Calculated properties

Q: What does r2SCAN+rVV10 on rescaled rev-vdW-DF2 geometries give for B substituted for one Mo atom 4.6 Å beneath the Mo/Si-terminated tetragonal MoSi₂(110) surface (B relaxes off the site) (remark: the same calculation in rev-vdW-DF2 missed its lab check on pure metals; metastable, as the impurity lies lower away from the site)?
A: The formation energy of substitutional B at the Mo site relative to BH₃(g) − 3/2 H₂(g) and Mo(s) is 4.75 eV.

Q: What does r2SCAN+rVV10 on rescaled rev-vdW-DF2 geometries give for a substitutional W impurity at a lattice site 4.4 Å beneath the (110) surface of Mo (remark: the same calculation in rev-vdW-DF2 missed its lab check on pure metals)?
A: The substitution energy of W for Mo relative to bulk W and bulk Mo is 0.01 eV.

Task: estimate the RPBE on rescaled rev-vdW-DF2 geometries result for Mo in place of one Rh atom 2.2 Å below the stepped Rh(211) surface (remark: the same calculation in rev-vdW-DF2 missed its lab check on pure metals).
Answer: substitution energy of Mo for Rh relative to bulk Mo and bulk Rh -1.14 eV and segregation energy ΔE_seg referenced to a like site 4.5 Å beneath the surface (negative values favour this site) -0.32 eV

Q: What does r2SCAN+rVV10 on rescaled rev-vdW-DF2 geometries give for a substitutional Mn impurity at a lattice site 1.8 Å beneath the (100) surface of Ir (remark: the same calculation in rev-vdW-DF2 missed its lab check on pure metals; the real surface reconstructs, unlike this one)?
A: The E_f(Mn_Ir) referenced to a free Mn atom and solid Ir is -4.43 eV and the segregation energy ΔE_seg referenced to a like site 3.8 Å beneath the surface (negative values favour this site) is -0.19 eV.